oxygen-vacancy–nitrogen complex near the interface of m-HfO$_{2}$(001) grown on a-SiO$_{2}$, within monoclinic HfO$_{2}$, 1.5 Å away from interface no. 1 by TASK (remark: one site in one model; one charge is only metastable; the defect moves or rebonds away from this site; includes a wider rearrangement of the stack; the same calculation in HSE06 missed its lab check) -> (+4/+3) charge transition level above the VBM of monoclinic HfO$_{2}$ -0.57 eV